Calculated properties

NbOsSb (space group F-43m) by MS2 -> volume 19.4 Å³/atom
monoclinic Li6YLuAs4 (space group C2/m) by BLYP -> volume 18.0 Å³/atom